| compound | symmetry | case | theory | computed energy band gap [eV] |
|---|---|---|---|---|
| trigonal Ta3CrW2C3 | P3m1 | fixed Ta3NbW2C3 cell | WC | 0.00 |
| Zr3Pd4In2 | P-3m1 | - | PBEsol | 0.00 |